Computed values

Tutton salt K$_{2}$Zn(SeO$_{4}$)$_{2}$·6H$_{2}$O by r2SCAN shifted to the HSE06 gap → onset of direct absorption at 1 per μm 6.92 eV, theoretical onset above band gap 0.87 eV, onset of direct absorption at 10 per μm 7.39 eV, direct absorption at 589 nm 0.00 per μm, efficiency of an ideal solar cell 0.5 μm thick by direct absorption 0.0 %
ZrCo$_{3}$ intermetallic [R$\bar{3}$m] by r²SCAN → density 8.33 g/cm³
yttrium iron boride (Y$_{4}$Fe$_{3}$B$_{6}$) [C2/m] by r²SCAN → volume 13.9 Å³ per atom
Rh12GaB6 [Im-3] by r²SCAN → elastic constant (C11) 345 GPa, elastic constant (C12) 180 GPa, elastic constant (C44) 66.3 GPa
silver indium zirconium sulfide (AgInZrS$_{4}$) [Imma] by r²SCAN → field gradient Vzz (Ag) 1.53 ×10²¹ V/m², field gradient's asymmetry (Ag) 0.49, field gradient Vzz (In) 9.08 ×10²¹ V/m², field gradient's asymmetry (In) 0.32, quadrupole coupling size (In) 170 MHz, highest NQR line (In) 28.0 MHz
TiAl$_{5}$ intermetallic [Cmmm] by r²SCAN → permittivity at 633 nm (ε1) -1.5, permittivity at 633 nm (ε2) 32
CsRbCa$_{2}$Bi$_{2}$ intermetallic [P4mm] by r2SCAN+rVV10 → electron mass (in the ab plane) 0.18 m_e, electron mass (along c) 0.23 m_e
Ba$_{2}$CaZn$_{3}$ intermetallic [Cmmm] by r²SCAN → volume 30.5 Å³ per atom
Ta$_{2}$NbRh$_{9}$ intermetallic [P4/mmm] by r²SCAN → mean Bader basin volume (Ta) 12.1 Å³, mean Bader basin volume (Nb) 11.9 Å³, mean Bader basin volume (Rh) 15.2 Å³
calcium iridium oxide (Ca$_{2}$IrO$_{4}$) [I4$_{1}$/acd] by r²SCAN → energy of formation -2.21 eV per atom
strontium cobalt oxide (Sr$_{3}$Co$_{3}$O$_{8}$) [Cm] by r2SCAN+U → other spins edge below the valence band top 0.22 eV, other spins edge above the conduction band bottom 0.60 eV
cadmium aluminum rhodium oxide (CdAlRhO$_{4}$) [P4$_{1}$22] by r2SCAN shifted to the HSE06 gap → onset of direct absorption at 1 per μm 3.73 eV, theoretical onset above band gap 0.29 eV, onset of direct absorption at 10 per μm 3.97 eV, direct absorption at 589 nm 0.00 per μm, efficiency of an ideal solar cell 0.5 μm thick by direct absorption 0.5 %